Computed values

Si0.5Ge0.5(100)(2×1) with one Cl per dimer atom, etch step (*Ge)(*Si)(*SiCl)GeCl + Cl(g) → (*Si)(*SiCl)GeCl2 + *Ge• (Cl• breaking the Ge-Ge back bond), at a site where one Ge atom starts bonded to Cl at 2.16, Si at 2.41, Si at 2.47, Ge at 2.44 Å, 1.22 nm² cell
functional: r²SCAN+rVV10
remark: its electronic state is in doubt; one random arrangement of the alloy; other bonds change too
length of the new Ge-Cl bond in the product: 2.20 Å

Ge(110) with a monolayer of H (one on each outermost Ge atom), etch step (*Ge)(*GeH)2Ge• + BCl3(g) → (*Ge)(*GeH)2GeCl + BCl2(g) (the dangling bond taking Cl from BCl3), simulation box with 1.36 nm² in-plane area
functional: r²SCAN+rVV10
length of the new Ge-Cl bond in the product: 2.21 Å